DFT results

* tetragonal nickel titanium nitride (Ni2Ti3N3) (I4/mmm), double counting: fixed, bands: r2scan, kelvin: 600: r2SCAN+DMFT at 600 K with a fixed double counting, paramagnetic band gap of the paramagnetic state from DMFT 0.0 eV, effective mass enhancement from dynamical mean-field theory 1.45, DMFT-calculated electronic heat capacity coefficient per f.u. 19.8 mJ/(mol K²), largest long-time local moment (z component, paramagnetic DMFT) 0.20 μB, largest instantaneous local magnetic moment along one axis from DMFT 1.46 μB
* tetragonal magnesium niobium iron phosphide (MgNbFe2P2) (P4/nmm): DFT (r2SCAN) V/N 13.9 Å3/atom
* gamma-Li3O4P: DFT (r2SCAN) density ρ 2.46 g/cc, ΔE vs. competing phases -148 meV per atom, atomization energy per atom 5.02 eV atom⁻¹; vs observed: density 2.45 g/cm³ (orthorhombic (S1_2))
* rhombohedral thallium ruthenium oxide (TlRuO3) (R-3): DFT (r2SCAN) calculated minimum direct band gap 0.93 eV
* hexagonal vanadium palladium arsenide (VPdAs) (P-62m): DFT (LDA) modulus of elasticity in shear 55 GPa, E-modulus 149 GPa
* hexagonal MgMoN5ScV2 (P6_3mc): DFT-PBEsol bulk modulus K 267 GPa
* CoNi2P2 (R-3m): the learned potential PET-OMATPES, at its own relaxed structure and not DFT's V_0 (MLIP-relaxed structure) 12.17 Å3/atom, formation energy from a machine learning potential at its own optimized geometries -0.411 eV atom⁻¹, ΔE_MLIP vs. competing phases (all phases MLIP-relaxed) 100 meV per atom
* wurtzite MnO (P63mc), (10-10) surface: r2SCAN+U surface energy 1.02 J m-2
* monoclinic yttrium titanium nitride (YTi4N5) (C2/m): DFT (r2SCAN) density ρ 5.56 g/cc, ΔE vs. competing phases 96 meV per atom, atomization energy per atom 6.53 eV atom⁻¹, N(E_F) 0.37 per eV per atom
* orthorhombic chromium molybdenum oxide (Cr2MoO6) (Pbcn): hybrid DFT (HSE06) calculated band-gap energy 1.52 eV
* Ca2MgO3 (P63/mmc): DFT (r2SCAN) V/N 12.2 Å3/atom
* Nb2Mo2O11 (Cm): DFT (r2SCAN) V/N 14.1 Å3/atom